Calculated properties

tetragonal Fe₃Co₂Mn (P4/mmm), cell parameters taken from Fe₃Co₂Pt | RPBE | calculated VBM–CBM gap 0.00 eV
tetragonal PbSnF₄ | HSE06@PBE | calculated VBM–CBM gap 4.13 eV [experiment: PbSnF4 (fluorite, Fm-3m): band gap 3.5 eV (quenched to room temperature)]
trigonal NbZrTiO₆ (P3m1) | MS2 | calculated VBM–CBM gap 0.00 eV
HfTiO4 (P21/c) | DFT (PBEsol) | calculated VBM–CBM gap 2.19 eV [experiment: HfTiO4 (orthorhombic, Pbcn): optical gap 3.42 eV (film, as deposited, indirect allowed transition, XPS Hf:Ti 0.48:0.52, optical absorption)]